Computed values

compound & system & method & remark & result \\
\hline
N dangling bond bonded to three Ga in the HfO2/GaN(0001) interfacial region & 1.2 Å into the GaN from interface 2, the N face, (000-1), of GaN against HfO2, total charge 0, reaction: N• + H2 → N-H + H & LC-ωPBE & one path at one site in one model; the released atom ends up bonded, not free; not checked against measurements & energy of the initial state relative to the neutral dangling bond alone and H2 in the gas 0.94 eV; energy of the transition state relative to the neutral dangling bond alone and H2 in the gas 1.28 eV \\
Si dangling bond (backed by two Si and one O) near the interface of SiO2 on Si(001) under 1.5% biaxial compression & 0.7 Å into the Si from interface 2, total charge 0, reaction: Si• + H2 → Si-H + H & LC-ωPBE & one path at one site in one model; the released atom ends up bonded, not free; the same calculation in HSE06 missed its lab check & energy of the initial state relative to the neutral dangling bond alone and H2 in the gas 0.61 eV; energy of the transition state relative to the neutral dangling bond alone and H2 in the gas 1.32 eV; energy of the final state relative to the neutral dangling bond alone and H2 in the gas 0.69 eV \\
a Si dangling bond (backed by two C and one O) near the interface of SiO2 on 3C-SiC(001) & 0.7 Å into the 3C-SiC from interface 1, total charge 0, reaction: Si• + H2 → Si-H + H & HISS & one path at one site in one model; the same calculation in HSE06 missed its lab check & energy of the initial state relative to the neutral dangling bond alone and H2 in the gas 0.25 eV; energy of the transition state relative to the neutral dangling bond alone and H2 in the gas 0.93 eV; energy of the final state relative to the neutral dangling bond alone and H2 in the gas 0.82 eV; reaction energy from separated reactants to separated products 0.65 eV \\